Calculated properties

In$_5$Rh$_2$Sc$_4$ (P2/m) / DFT-r2SCAN / ρ$_{calc}$ 6.87 g/cm3 / signed distance to the hull of all other phases (positive above) 24 meV per atom / cohesive energy per atom 4.22 eV per atom / N(E$_F$) 0.51 per eV per atom